r²SCAN gives tetragonal cesium lead fluoride (Cs3Pb2F7) (I4/mmm, No. 139) a conduction-band effective mass of 0.60 m_0.

r2SCAN+rVV10 shifted to the HSE06 gap gives triclinic C12H8Br2N4Ni (P-1, No. 2) a RI (long-wavelength limit) of 1.85, a high-frequency dielectric constant of 3.41, a refractive index at 589 nm of 1.90, a Δn (long-wavelength limit) of 0.318, a Δn(589 nm) of 0.355 and a V-number of 20.